gaseous Pd(allyl)H (name: (allyl)hydridopalladium) was studied in PBE0-D3(BJ)//ωB97X-D3(BJ) (remark: not checked against measurements), where its vertical ionization potential equals 8.28 eV, its IP_ad (cation rearranges during geometry optimization) equals 6.72 eV, its E(neutral) − E(anion) with both at the neutral equilibrium geometry equals 0.54 eV, its adiabatic electron affinity EA_ad equals 0.89 eV and its VDE of the anion equals 1.27 eV.

A Ga atom (bonded to 5 O; 2.70 Å from the defect) at an O vacancy holding two H (charge +2; as one H on metal and a hydroxyl; the missing O was bonded to 1 In and 2 Ga; nearest metals Ga at 1.6 Å, Ga at 2.0 Å, In at 2.6 Å, Ga at 3.2 Å and Ga at 3.3 Å) in amorphous In-Ga-Zn oxide (In:Ga:Zn = 1:4:1) was studied in r²SCAN (remark: not checked against measurements; a learned potential made the glass; without the cell's charged background, about 0.2 eV higher per unit of positive charge; with the core hole its sign may differ), where its initial-state gallium 1s core-electron binding energy minus its mean value in the film without defects equals -0.07 eV and its initial-state Ga 1s core-level shift (CLS) from the same atom's binding energy in the pristine structure equals 0.35 eV.

Within PBE0-D3(BJ), gaseous RuF4 is found to have a dipole moment of 0.00 D, an energy of the highest-lying occupied molecular orbital of -10.08 eV, a calculated HOMO–LUMO gap of 3.99 eV, a zero-point vibrational correction of 22.6 kJ/mol, a standard entropy S° at 298 K of 339 J/(mol K) and a strongest IR band position (harmonic) of 727 cm^-1.

Within r²SCAN, a C–F defect pair (C$_\text{i}$–F$_\text{i}$) in elemental silicon (charge 0, Cs symmetry, local vibrational mode: the 2nd highest of 3) is found to have a ¹²C→¹³C isotope shift of the harmonic frequency for the defect's C atom of -25.6 cm^-1.

the transition state for gas-phase oxidative addition of NH$_{3}$ to Pt(CH$_{2}$CHCH$_{2}$)$_{2}$ to give PtH(CH$_{2}$CHCH$_{2}$)$_{2}$(NH$_{2}$) (reaction path with spin multiplicity 1) was studied in ωB97X-D3(BJ), where its length of the N-H bond being cleaved equals 1.79 Å, its bond order (Mayer) of the N–H bond undergoing cleavage equals 0.27, its length of the developing platinum–nitrogen bond equals 2.02 Å, its Pt–N Mayer bond order (forming bond) equals 0.79, its length of the developing platinum–hydrogen bond equals 1.54 Å and its Pt–H Mayer bond order (forming bond) equals 0.78.

Within r²SCAN, N at the coincidence interface of Rh(111) with Si-terminated 3C-SiC(111) (one solute atom per 0.75 nm², matched at 4:3 surface cells, rotated by 30°, SiC strained by 0.7% and 0.7%) (remark: not checked against measurements; an idealized interface, with no sites tried inside the SiC; the conductor would break within itself first; includes a transfer of charge that parted faces wouldn't have) is found to have a free surface segregation energy, bulk Rh interstitial site → SiC fracture surface (negative when surface-bound) of -2.86 eV.

Within B3LYP-D4/C-PCM, the third intermediate in the aqueous cleavage of the Si-O bond of Si(OH)F2-OSiH3 (a cluster model of SiO2) by water (3 further explicit waters, in pure water, associative path; at this point: adduct) is found to have a Si–O distance to the leaving group of 1.865 Å.

trigonal Al$_{2}$LaGe$_{2}$ in P$\bar{3}$m1 (after r2SCAN structural relaxation) was studied in r2SCAN + Boltzmann transport with a constant mean free path (remark: this method missed its lab check; so anisotropic that a polycrystal's value can lie far from the mean), where its apparent carrier concentration from the magnitude of the mean Hall coefficient at 295 K equals 1.09 ×10²² cm⁻³ and its Hall mobility per nm of mean free path at 295 K equals 3.11 cm2/V·s.